Computed values

| compound | symmetry | case | expt. | functional | remark | result |
|---|---|---|---|---|---|---|
| C10H8BrAs3O2 | P21/m, monoclinic | - | - | TASK | - | electron effective mass 3.32 m_e |
| Sn2InPd4Sb | I4/mmm, tetragonal | in the unit cell of Au4InSn2Sb | - | WC | doubtful | electronic density of states near the Fermi level (within about 0.2 eV) 0.607 states/eV per atom |
| ZrCoNiCu | Pmmm | on the lattice of TiCoNiCu | - | PBEsol+SOC | - | electronic density of states near the Fermi level (within about 0.2 eV) 0.193 states/eV per atom; maximum spin magnetic moment on a single atom 0.000 μ_B |
| alpha-As2Te3 | C2/m | +2% uniaxial strain along [001] | unstrained As2Te3 (monoclinic, C2/m): band gap = 1.0 eV (0 K) | HSE06+D3(BJ) | - | computed smallest direct gap 0.888 eV |
| Zr3Se4Te2 | C2/m, monoclinic | - | - | rev-vdW-DF2 | - | volume per atom 27.0 Å³ per atom |
| AgBC4N4 (silver tetracyanoborate) | P-43m, cubic | - | - | HSE06 | - | computed band-gap energy 6.07 eV |
| Li2Si3O7 (lithium trisilicate) | Pbcm, orthorhombic | +1.6% [100] uniaxial strain, lateral dimensions fixed | - | HSE06 | - | computed smallest direct gap 7.192 eV; strain energy E_s 1.065 meV atom⁻¹; uniaxial stress (tension positive) 1.746 GPa |
| W2Ta2Ti2C3 | C2/m, monoclinic | - | - | MACE-MPA-0 (machine-learned potential) | - | arithmetic mean of the Voigt and Reuss shear moduli 93.93 GPa; Young's modulus E in the Hill approximation 251.2 GPa; Poisson's ratio (Hill) 0.337; polycrystalline P-wave velocity 5.597 km/s; v_t (polycrystal) 2.774 km/s; θ_D from elastic constants 394.0 K |
| β-tin monoselenide | Cmcm, orthorhombic | ε_[001] = +2%, uniaxial | - | rev-vdW-DF2 | - | strain energy E_s 1.735 meV atom⁻¹; uniaxial stress (tension positive) 1.055 GPa |
| InGaFe6 | P4/mmm, tetragonal | - | - | r2SCAN+SOC | - | electronic density of states near the Fermi level (within about 0.2 eV) 0.546 states/eV per atom; maximum spin magnetic moment on a single atom 2.675 μ_B; maximum absolute local orbital moment 0.055 μ_B |
| Cu2InAlS2TeSe | P1 | - | - | PBEsol | - | electron effective mass 0.10 m_e |
| CsTaCl6 (cesium hexachlorotantalate(V)) | C2/m, monoclinic | - | - | LDA | - | computed band-gap energy 2.73 eV |